Computed values

HSE predicts that L10 MnPd ((001) plane strained biaxially by +1%, remaining dimensions unchanged) has a magnetic moment of 0.00 μB/atom.